DFT results

At the PET-MAD-S 1.6 (machine-learned potential) level, the (110) facet of francium astatide (FrAt) (space group Pm-3m) (16.5 Å thick) shows a surface energy of 0.2 J/m².

At the PBEsol level, the (001) facet of NbScGe (space group P4/nmm) (22.1 Å thick) shows a surface energy of 1.2 J/m².

According to HISS, the (001) facet of Pb2UTeO8 (space group P2_1/c) (7.9 Å thick) (remark: doubtful: it includes the strain energy of another functional's geometry) has a surface energy of 0.6 J/m².

At the PBEsol+SOC level, the (001) surface of CeSF (space group P4/nmm) (13.8 Å film) shows a surface energy of 0.6 J/m².

According to rev-vdW-DF2, the (110) facet of AgPdZr (space group I4mm) (12.3 Å thick) (remark: doubtful: it includes the strain energy of another functional's geometry) has a surface energy of 1.6 J/m².

At the r2SCAN+D3(BJ) level, the (100) facet of GaIr2LaGe (space group P4/nmm) (8.4 Å thick) (remark: doubtful: it includes the strain energy of another functional's geometry) shows a surface energy of 1.7 J/m².

According to HISS, the (001) surface of TaRhP (space group Pnma) (3.6 Å film) (remark: doubtful: it includes the strain energy of another functional's geometry) has a surface energy of 2.5 J/m².

According to r2SCAN, the (110) facet of Al2La3Mg (space group P4/mmm) (5.3 Å thick) has a surface energy of 0.8 J/m².